Q: What does DFT (r2SCAN) give for Li substituting for Ga (9-fold site) in CaCo2Ga3 (Cmcm) (1 in 12)?
A: The substitution energy is 0.98 eV.

Q: What does GLLB-SC give for ordered Mg0.6Cd0.2Hg0.2Se0.2Te0.8 (P1)?
A: The average electron effective mass is 0.19 m₀.

Q: What does DFT-PBEsol give for Ti2PdSi2 (P4/mbm)?
A: The incompressibility is 170 GPa.

Q: What does optPBE-vdW give for a sheet of MgBrAt (C2/m) (2 layers)?
A: The average electron effective mass is 0.23 m₀.

Q: What does PET-MAD-S 1.6 (machine-learned potential) give for a sheet of Ti2Mo3S10 (Cm) (1 layer) (remark: doubtful: it includes the strain energy of another functional's geometry)?
A: The E_form is -1.13 eV per atom.

Q: What does vdW-DF3-opt1 give for ordered MoRh6Sn0.5Ge0.5 (I4/mmm)?
A: The N(E) within ~0.4 eV of EF is 0.724 states/eV per atom and the E_mix (ref. MoRh6Sn and MoRh6Ge, both P4/mmm) is 6.308 meV per atom.

Task: estimate the MACE-MPA-0 (machine-learned potential) result for V2Ti6CN3 (Cm).
Answer: shear modulus (VRH average) 94.94 GPa, aggregate Young's modulus Y (VRH) 242.1 GPa and ν (Hill average) 0.275

Q: What does DFT (r2SCAN) give for the neutral point defect In_S in ordered In0.25Ga0.75Te0.75S0.25 (P3m1) (32-atom simulation cell) (remark: doubtful: the moment doesn't fit the electron count, so bands are partly filled on this k-mesh)?
A: The cell spin magnetic moment is 0.778 μB and the largest single-site spin moment (m_max) is 0.130 μB.

Task: estimate the DFT (r2SCAN) result for ZrTi5NbBi (Amm2) (remark: doubtful: the cell and its end members may not have kept one structure).
Answer: E_mix (ref. Ti6NbBi and Zr6NbBi, both Amm2) 5.089 meV per atom

Task: estimate the DFT (r2SCAN) result for Sn4MoS10 (C2/m).
Answer: calculated electronic band gap 0.00 eV

Task: estimate the DFT (LDA) result for the neutral point defect V_Cu (6-fold site) in Cu7LaO12 (Im-3) (40-atom simulation cell).
Answer: N(E) within ~0.4 eV of EF 0.604 states/eV per atom

Q: What does MS-PBEl give for the In6PSb5(1 0 0) surface (C2) (6.8 Å thick)?
A: The IP is 4.71 eV.

Task: estimate the DFT (r2SCAN) result for HgRbF2Br (P2_1/m).
Answer: shortest interatomic distance 2.133 Å

Task: estimate the hybrid DFT (HSE06) result for NbW3Mo2C3 (P3m1).
Answer: N(E) within ~0.4 eV of EF 0.356 states/eV per atom

Task: estimate the PET-OMat-S (machine-learned potential) result for RuMoV (P4/nmm).
Answer: volume 14.4 Å^3/atom

Q: What does r2SCAN+rVV10 give for Cl substituting for O (site 4 of 4) in Na4CoO4 (P-1) (1 in 16) (remark: not the ground state)?
A: The calculated largest energy gap near the Fermi level is 0.920 eV and the calculated ε(lowest unoccupied) − ε(highest occupied) is 0.920 eV.

Task: estimate the r2SCAN+D3(BJ) result for Sb2AsTeSe (C2/m).
Answer: calculated electronic band gap 0.00 eV

Task: estimate the DFT (LDA) result for NbTaScYO8 (P2) (remark: doubtful: it includes the strain energy of another functional's geometry).
Answer: E_mix (ref. Sc2TaNbO8 and Y2TaNbO8, both P2) 27.83 meV per atom

Q: What does DFT (LDA) give for S substituting for C in Y3SnC (R-3m) (1 in 7) (remark: doubtful: it includes the strain energy of another functional's geometry)?
A: The substitution energy is -2.12 eV.

Task: estimate the DFT (LDA) result for the point defect Bi_Se (site 1 of 2) in Pb7S2Se3Te2 (P-1) (site fraction 1/6).
Answer: substitution energy 1.75 eV

Q: What does DFT-PBEsol give for Mo3Ti4 (C2/m)?
A: The lowest zone-center optical phonon frequency (negative if imaginary) is 152.8 cm^-1.

Task: estimate the hybrid DFT (HSE06) result for ZnAuMg2Ba (I4mm).
Answer: N(E) within ~0.2 eV of EF 0.608 states/eV per atom

Q: What does DFT-PBEsol give for Ga3Pt2FeU3 (P-6) (remark: doubtful)?
A: The density ρ is 14.34 g/cm3, the mean nearest-neighbour (NN) spacing is 2.638 Å, the lattice parameter a is 6.756 Å, the c-axis lattice parameter is 4.012 Å, the average distance from Pt to its 9 nearest neighbors is 2.773 Å and the average distance from Fe to its 9 nearest neighbors is 2.681 Å.

Q: What does DFT-PBEsol give for the neutral point defect V_Ta (next to 7 Al, 5 Cu and 4 Ta) in Al4Cu4WTa3 (Cm) (36-atom simulation cell)?
A: The N(E) within ~0.4 eV of EF is 0.473 states/eV per atom.

Q: What does DFT-PBEsol give for HfTiGa4Al6 (I-42m)?
A: The E_form is -0.23 eV per atom.

Q: What does MACE-MPA-0 (machine-learned potential) give for FeNbScGe2 (C2/m)?
A: The E_form is -0.52 eV per atom.

Q: What does DFT (r2SCAN) give for ordered Mg0.5Zn0.5O (Pmc2_1)?
A: The lattice parameter a is 3.263 Å, the unit-cell parameter b is 5.615 Å and the c-axis lattice parameter is 5.161 Å.

Q: What does PET-MAD-S 1.6 (machine-learned potential) give for Au2Pd8Te (C2/m)?
A: The incompressibility is 149 GPa.

Task: estimate the DFT-PBEsol result for SnGa2Au2Sr (P-3m1).
Answer: lowest zone-center optical phonon frequency (negative if imaginary) 36.52 cm^-1

Q: What does DFT-PBEsol give for the neutral point defect H_i in In4AuTi5 (P4/mmm) (40-atom cell, chemical potentials of the pure elements)?
A: The ΔEf is -0.06 eV.

Q: What does DFT-PBEsol give for AlB7Sb8 (Imm2)?
A: The calculated electronic band gap is 0.27 eV.

Q: What does HSEsol give for the point defect La_Y (3-fold site) in Y2PTe (R3m) (site fraction 1/14)?
A: The N(E) within ~0.4 eV of EF is 0.375 states/eV per atom.